Computed values

r2SCAN shifted to the HSE06 gap run on K4RuO5 [C2] finished: refractive index at 589 nm (along b) = 1.85, refractive index at 589 nm (at 62° from a) = 1.93, refractive index at 589 nm (at 21° from c) = 2.14
r2SCAN+rVV10 shifted to the HSE06 gap run on C6N3S2F8 [P-1, no. 2] finished: refractive index at 589 nm (at 39° from b) = 0.00, refractive index at 589 nm (at 17° from c) = 1.86, refractive index at 589 nm (at 24° from a) = 2.05
r2SCAN+rVV10 shifted to the HSE06 gap run on Sn2P2O7 (tin(II) pyrophosphate) [P-1, no. 2] finished: refractive index at 589 nm (at 49° from a) = 1.82, refractive index at 589 nm (at 39° from c) = 1.88, refractive index at 589 nm (at 29° from b) = 1.93
r2SCAN+U shifted to the HSE06 gap run on CeLuO3 [Pnma, no. 62] finished: refractive index at 589 nm (along a) = 1.99, refractive index at 589 nm (along b) = 1.96, refractive index at 589 nm (along c) = 2.00
r2SCAN shifted to the HSE06 gap run on Ba2PoO5 [C2/c, no. 15] finished: refractive index at 589 nm (along b) = 2.12, refractive index at 589 nm (at 22° from c) = 2.14, refractive index at 589 nm (at 56° from a) = 2.15
r2SCAN+rVV10 shifted to the HSE06 gap run on RbCdAuS2 [P2/c, no. 13] finished: refractive index at 589 nm (nearly perpendicular to the bc plane) = 2.32, refractive index at 589 nm (at 3° from c) = 2.34, refractive index at 589 nm (along b) = 2.36
r2SCAN+rVV10 shifted to the HSE06 gap run on C16H15NO3S2 [P-1, no. 2] finished: refractive index at 589 nm (at 45° from b) = 1.61, refractive index at 589 nm (at 35° from c) = 1.85, refractive index at 589 nm (at 22° from a) = 2.12
r2SCAN shifted to the HSE06 gap run on Sr3AlSbO7 [I4mm, no. 107] finished: refractive index at 589 nm (across c) = 1.87, refractive index at 589 nm (along c) = 1.92